Simulation summary

| Formula | Theory | Remark | Thermochemical threshold energy at 0 K [eV] |
|---|---|---|---|
| the gas-phase ion-pair formation e⁻ + SiCpMe2 → SiMe2⁺ + Cp⁻ + e⁻ | PBE0-D3(BJ)//ωB97X-D3(BJ) | not checked against measurements | 7.99 |